[DFT (r2SCAN)] a Si dangling bond (backed by three N) with added Cl near the interface of SiO2 on Si3N4 (model 2), 2.3 Å into the amorphous Si3N4 from interface 1 (remark: one site in one model; shallow levels aren't counted; a lower structure may be missing): only stable charge state within the gap of amorphous Si3N4 = 0.00 e